Task: estimate the r2SCAN result for cubic HfV2 (space group Fd-3m) (on the lattice of TaV2).
Answer: average nearest-neighbor distance 2.655 Å and average distance from the Hf site to its 16 nearest neighbors 2.976 Å